DFT results

At the HSE06 hybrid DFT level, Ga2AlAs3 (P3m1) ((0001) plane strained biaxially by +1.6%) shows a calculated band gap of 1.26 eV. According to DFT (PBEsol), a two-dimensional structure of Ge2CO2 (biaxial in-plane strain ε = -1.5%) has a calculated band gap of 1.76 eV. According to DFT (PBE), lithium metathiogermanate (Li2GeS3) (Cc) (applied [001]–[010] shear of +3.38%) has a calculated band gap of 2.35 eV. At the HSE06@PBE level, yttrium orthoniobate (YNbO4) (P2/c) shows a calculated band gap of 5.39 eV. Measurements on YNbO4 (C2/c) find a band gap of 4.1 eV.